According to r2SCAN shifted to the HSE06 gap, Na₂K₄Si₆O₁₅ (space group C2/c) has a n(589 nm) nearly ⊥ bc of 1.51, a refractive index n along [010] at λ = 589 nm of 1.52 and a refractive index n for 589 nm light polarised at 7° to the c axis of 1.53. At the DFT (r2SCAN) level, LaSiP3 (space group P21/c) shows a mean Bader atomic volume of lanthanum of 21.9 Å3, a mean Bader atomic volume of silicon of 8.7 Å3 and a mean Bader atomic volume of phosphorus of 26.7 Å3. At the DFT (r2SCAN) level, LaY2SnN (space group P4/mmm) shows a wavelength of the reflectance dip of 630 nm and a reflectivity at the bottom of the spectral dip of 29 %. According to r2SCAN+U, HfV2F8 (space group C2/m) has an electron band mass of 2.80 m_e. According to DFT (r2SCAN), Sn₂Ni₃Ca (space group P6₃/mmc) has a nickel 3d occupation number per atom of 9.0, an occupied Ni 3d band centre relative to EF of -1.69 eV, a tin 5s occupation number per atom of 1.6, an occupied Sn 5s band centre relative to EF of -7.86 eV, a tin 5p occupation number per atom of 3.3 and an occupied Sn 5p band centre relative to EF of -3.05 eV. According to DFT (r2SCAN), InBiBa₂O₆ (space group Fm3̄m) has a bulk modulus of 130 GPa. At the DFT (r2SCAN) level, ZrY₂ (space group C2/m) shows a mean atomic volume of 29.6 Å³/atom. At the DFT (r2SCAN) level, Ga₂CaBa (space group Pnma) shows a barium 5p occupation number per atom of 6.0, an occupied Ba 5p band centre relative to EF of -13.99 eV, a gallium 4s occupation number per atom of 1.4, an occupied Ga 4s band centre relative to EF of -5.81 eV, a gallium 4p occupation number per atom of 2.9 and an occupied Ga 4p band centre relative to EF of -1.48 eV. At the DFT (r2SCAN) level, Co₆ZrSi₄ (space group P6̄m2) shows a bulk modulus K of 210 GPa. According to DFT (r2SCAN), TiHfMg (space group Cmcm) has a resistivity–mean free path product along the worst axis of 24.6 ×10⁻¹⁶ Ω m². At the r2SCAN+rVV10 level, InCdLiSe₃ (space group Cm) shows an electron DOS effective mass of 0.18 m_e, an effective conduction band density of states (300 K) of 1.9e+18 cm^-3, a ΔE to next CB of 2.15 eV, a valence-band hole effective mass of 0.79 m_e, a valence band DOS mass of 1.5 m_e and an effective valence band density of states (300 K) of 4.4e+19 cm^-3. According to r2SCAN+U, SnFe₂TlO₆ (space group P1) has a ΔEf of -1.49 eV per atom.